{"compound": "rhombohedral lanthanum aluminate", "system": "F_O-N_O associate", "method": "PBE0", "remark": "the host may rearrange around F_O–N_O(+3); the host may rearrange around F_O–N_O(+2)", "charge-state transition level (3+/2+) referenced to the VBM [eV]": 1.52}
{"compound": "zinc blende indium phosphide", "system": "Mo_In defect", "method": "DFT-HSE06", "charge-state transition level (+/0) referenced to the VBM [eV]": 0.98, "charge-state transition level (+/0) under the CBM [eV]": 0.44}
{"compound": "Ag2 Bi1 Sb1 Se4", "space_group": "Imma", "system": "Sn_Bi defect", "method": "DFT-HSE06", "charge-state transition level (+/−) referenced to the VBM [eV]": 0.32, "charge-state transition level (+/−) under the CBM [eV]": 0.34}
{"compound": "3R-molybdenum diselenide", "system": "V_Se defect, site 3a: 0 0 0.42", "method": "DFT-HSE06", "charge-state transition level (0/−) referenced to the VBM [eV]": 0.76, "charge-state transition level (0/−) under the CBM [eV]": 0.65, "charge-state transition level (−/2−) referenced to the VBM [eV]": 1.20, "charge-state transition level (−/2−) under the CBM [eV]": 0.21}
{"compound": "Ge1 O14 Ti3 Y4", "space_group": "R-3m", "system": "V_Ti defect", "method": "r2SCAN with HSE06 band edges", "charge-state transition level (4+/3+) referenced to the VBM [eV]": 0.99, "charge-state transition level (4+/3+) under the CBM [eV]": 3.50}
{"compound": "a-Hf0.1818Si0.1818N0.1818O0.4545", "system": "Ru_Hf defect, arithmetic mean over sites", "method": "DFT-HSE06", "remark": "this method failed its lab check in oxides; a learned potential made the glass; the carrier often lies away from the defect", "charge-state transition level (2+/+) referenced to the VBM [eV]": 0.74, "charge-state transition level (2+/+) under the CBM [eV]": 3.64, "charge-state transition level (2+/0) referenced to the VBM [eV]": 0.77, "charge-state transition level (2+/0) under the CBM [eV]": 3.62}
{"compound": "BaHf2O5", "space_group": "C2/m", "system": "Mn on Hf's site, site 4i at 0.46 0 0.29", "method": "r2SCAN with HSE06 band edges", "remark": "further charges may be stable", "charge-state transition level (2+/+) referenced to the VBM [eV]": 0.57, "charge-state transition level (2+/+) under the CBM [eV]": 4.54, "charge-state transition level (+/0) referenced to the VBM [eV]": 1.02, "charge-state transition level (+/0) under the CBM [eV]": 4.09, "charge-state transition level (0/−) referenced to the VBM [eV]": 2.12, "charge-state transition level (0/−) under the CBM [eV]": 2.99}
{"compound": "tantalum pentoxide", "space_group": "Cm", "system": "W_Ta defect, site 2a: 0.48 0 0.45", "method": "DFT-HSE06", "charge-state transition level (+/0) referenced to the VBM [eV]": 3.52, "charge-state transition level (0/−) under the CBM [eV]": 0.47}
{"compound": "O8 Sc1 Te2 V1", "space_group": "P2_1/c", "system": "vanadium-on-Te antisite, reduced coordinates (0.35, 0.74, 0.28), position 4e", "method": "r2SCAN+rVV10 with HSE06 band edges", "charge-state transition level (+/0) referenced to the VBM [eV]": 2.06, "charge-state transition level (+/0) under the CBM [eV]": 1.94, "charge-state transition level (0/−) referenced to the VBM [eV]": 3.10, "charge-state transition level (0/−) under the CBM [eV]": 0.90}
{"compound": "N3 Sr2 Ta1", "space_group": "C2/c", "system": "N_i defect", "method": "r2SCAN with HSE06 band edges", "charge-state transition level (3+/2+) referenced to the VBM [eV]": 0.26, "charge-state transition level (3+/2+) under the CBM [eV]": 3.26, "charge-state transition level (2+/+) referenced to the VBM [eV]": 0.26, "charge-state transition level (2+/+) under the CBM [eV]": 3.25}
{"compound": "BeGeAs2", "space_group": "I-42d", "system": "interstitial As", "method": "DFT-HSE06", "charge-state transition level (+/0) referenced to the VBM [eV]": 0.37, "charge-state transition level (+/0) under the CBM [eV]": 0.93, "charge-state transition level (0/−) referenced to the VBM [eV]": 0.69, "charge-state transition level (0/−) under the CBM [eV]": 0.60}
{"compound": "quartz (silica)", "space_group": "P3_221", "system": "F_O-N_O associate", "method": "DFT-r2SCAN", "remark": "F_O–N_O(+1) is lower with its parts further apart", "charge-state transition level (2+/+) referenced to the VBM [eV]": -0.26}
{"compound": "AgGeSbO5", "space_group": "C2/c", "system": "Ag on Sb's site", "method": "DFT-HSE06", "remark": "further charges may be stable", "charge-state transition level (0/−) referenced to the VBM [eV]": 1.03, "charge-state transition level (0/−) under the CBM [eV]": 1.08}
{"compound": "Hf1 O8 Zr3", "space_group": "I-42m", "system": "Cr_Hf defect", "method": "r2SCAN with HSE06 band edges", "charge-state transition level (−/2−) referenced to the VBM [eV]": 4.72, "charge-state transition level (−/2−) under the CBM [eV]": 1.11}
{"compound": "B1 Se3 Tl3", "space_group": "P2_1/m", "system": "B_i defect", "method": "DFT-HSE06", "remark": "further charges may be stable", "charge-state transition level (0/−) referenced to the VBM [eV]": 0.88, "charge-state transition level (0/−) under the CBM [eV]": 0.35}
{"compound": "ullmannite-type IrSbSe", "space_group": "P2_13", "system": "H_i defect", "method": "DFT-HSE06", "charge-state transition level (+/−) referenced to the VBM [eV]": 1.47, "charge-state transition level (+/−) under the CBM [eV]": 0.43}